First-principles data

We ran ωB97M-V/C-PCM//B3LYP-D4 on aqueous Si-C hydrolysis of low-k OSG (cluster model SiF3-CH3) (1 extra explicit H2O, pure water, associative mechanism) (remark: this method missed its lab check) and found that its log10 of the per-bond transition state theory rate in s⁻¹ at 25 °C in pure H2O is -17.3. We ran LC-ωPBE-D3(BJ)/SMD//B3LYP-D4 on the breaking of the Si-N bond by F⁻(aq) in silicon nitride modeled as the cluster Si(NH2)2(OH)-NHSiH3 (microsolvated by 2 extra waters, 1 mol/L etchant, associative route) (remark: this method missed its lab check; the change with temperature is unreliable; ωB97M-V's Si-N barriers are far below those from measured etch rates) and found that its log10 k (Eyring, per bond, k in s⁻¹, 80 °C, 1 M etchant) is 1.2.